Computed values

## Mo(C6H6) adsorbed on the Mo (321) facet
RPBE//rev-vdW-DF2 results
remark: the same calculation in rev-vdW-DF2 missed its lab check
formation energy (against Mo(s), CH4(g) and H2(g)): 6.51 eV

## CH3C(C)CHC(CH3)CHO adsorbed on the Ru (10-11) facet
rev-vdW-DF2 results
remark: this method missed its lab check
formation energy (against CH4(g), H2O(g) and H2(g)): 4.36 eV

## interstitial F in amorphous InGaZnO4 of low density (5.24 g/cm³), at a site where it rests at charge -1 as a fluoride ion, with F bonded to In at 2.27 Å, In at 2.29 Å, In at 2.32 Å, Fermi level at the conduction band minimum, against ½F2
DD-PBE0 results
remark: a learned potential made the glass; not checked against measurements; one site in one model
formation energy (charge -1): -3.81 eV